Computed values

Q: What does TASK give for interstitial Zn near the interface of amorphous HfO2 on amorphous In3GaZn2O8 (2.9 Å into the amorphous HfO2 from interface 2, bonded to 5 O at charge +2) (remark: one site in one model; shallow levels aren't counted)?
A: The stable charge q between the valence and conduction band edges of a-In3GaZn2O8 is 2 e.